Simulation summary

We ran r2SCAN on Cs3Hg2PdF9 (P-3m1) and found that its splitting between the top valence band and the next same-spin band is 0.28 eV.
We ran r2SCAN+U on Mg2FeO4 (Cmmm) and found that its splitting between the top valence band and the next same-spin band is 0.79 eV.